Calculated properties

CaCdC2O6 [R-3] / r2SCAN+rVV10 / hole effective mass (harmonic mean over directions): 2.005 m₀
CsRbCu2O4 [No. 38] / DFT (PBEsol) (remark: doubtful) / hole effective mass (harmonic mean over directions): 2.302 m₀
SnSi4C5 [No. 44] / DFT-LDA / hole effective mass (harmonic mean over directions): 0.592 m₀
VNbO5 [C2/m] / DFT (PBEsol) (remark: doubtful) / hole effective mass (harmonic mean over directions): 2.894 m₀